{"compound": "NaAl2F7", "space_group": "Imma, no. 74", "method": "r2SCAN", "mass density [g/cm³]": 2.90, "energy relative to the most stable decomposition products [meV per atom]": 16, "atomization energy per atom [eV atom⁻¹]": 5.14}
{"compound": "VReF6", "space_group": "P4/mmm, no. 123", "method": "r2SCAN+U", "mass density [g/cm³]": 4.59}
{"compound": "Li3Cr3V2S8", "space_group": "P-3m1, no. 164", "method": "r2SCAN", "mass density [g/cm³]": 3.58, "energy relative to the most stable decomposition products [meV per atom]": 14, "atomization energy per atom [eV atom⁻¹]": 4.30}
{"compound": "Cr2VWO8", "space_group": "C2/m, no. 12", "method": "r2SCAN+U", "mass density [g/cm³]": 6.29, "energy relative to the most stable decomposition products [meV per atom]": 6}
{"compound": "Cs2HgNiCl6", "space_group": "Fm-3m, no. 225", "method": "r2SCAN+rVV10", "mass density [g/cm³]": 4.68, "energy relative to the most stable decomposition products [meV per atom]": 33, "atomization energy per atom [eV atom⁻¹]": 3.07}
{"compound": "Ti4TcSi3", "space_group": "I4/mcm", "method": "r2SCAN", "mass density [g/cm³]": 5.23, "atomization energy per atom [eV atom⁻¹]": 5.71, "D(E_F) [per eV per atom]": 0.421}
{"compound": "HfPd", "space_group": "Cmcm, no. 63", "method": "PBE", "mass density [g/cm³]": 12.55, "energy relative to the most stable decomposition products [meV per atom]": 0, "atomization energy per atom [eV atom⁻¹]": 5.73, "D(E_F) [per eV per atom]": 0.70}
{"compound": "CsCdAs", "space_group": "P4/nmm, no. 129", "method": "PBE", "mass density [g/cm³]": 5.31, "atomization energy per atom [eV atom⁻¹]": 1.89}
{"compound": "LaAcNiO4", "space_group": "I4mm, no. 107", "method": "r2SCAN", "mass density [g/cm³]": 8.29, "energy relative to the most stable decomposition products [meV per atom]": 4, "atomization energy per atom [eV atom⁻¹]": 6.30}
{"compound": "K2LiCuF6", "space_group": "Fm-3m, no. 225", "method": "r2SCAN", "mass density [g/cm³]": 3.54, "energy relative to the most stable decomposition products [meV per atom]": -40, "atomization energy per atom [eV atom⁻¹]": 3.88}
{"compound": "CdCr2Te4", "space_group": "Fd-3m", "method": "r2SCAN", "mass density [g/cm³]": 6.07, "energy relative to the most stable decomposition products [meV per atom]": -2, "atomization energy per atom [eV atom⁻¹]": 2.94}
{"compound": "YRhTe", "space_group": "Pnma, no. 62", "method": "PBE", "mass density [g/cm³]": 8.19, "atomization energy per atom [eV atom⁻¹]": 5.11, "D(E_F) [per eV per atom]": 0.15}
{"compound": "In2PaF7", "space_group": "C2/c, no. 15", "method": "r2SCAN", "mass density [g/cm³]": 5.85, "energy relative to the most stable decomposition products [meV per atom]": 23, "atomization energy per atom [eV atom⁻¹]": 4.92}
{"compound": "Li4Ag2Sn", "space_group": "C2/m, no. 12", "method": "r2SCAN+rVV10", "mass density [g/cm³]": 5.07, "energy relative to the most stable decomposition products [meV per atom]": 53, "atomization energy per atom [eV atom⁻¹]": 2.57, "D(E_F) [per eV per atom]": 0.30}
{"compound": "AgMnF3", "space_group": "R-3c, no. 167", "method": "r2SCAN", "mass density [g/cm³]": 5.42, "energy relative to the most stable decomposition products [meV per atom]": 73, "atomization energy per atom [eV atom⁻¹]": 3.95}
{"compound": "MnBeGe", "space_group": "P4/nmm", "method": "r2SCAN", "mass density [g/cm³]": 5.72, "energy relative to the most stable decomposition products [meV per atom]": 159, "atomization energy per atom [eV atom⁻¹]": 3.65, "D(E_F) [per eV per atom]": 0.33}